DFT results

| Crystal | Case | Method | Remark | D(0 K) [eV] |
|---|---|---|---|---|
| gas-phase dissociation 2-C4F8⁻ → CF3CFCCF3 + F⁻ | parent molecule: (E)-octafluoro-2-butene | ωB97M-V//ωB97X-D3(BJ) | not checked against measurements; the ion is twisted about the double bond | 2.66 |